Simulation summary

PET-MAD-S 1.6 (machine-learned potential) run on (0001) α-quartz GeO2 surface (P3221, No. 154), 5.8 Å slab finished: surface energy = 1.86 J/m²
GGA-PBE run on InGaN2 (Pmc21), (010) surface, 17.7 Å film finished: electron affinity = 4.69 eV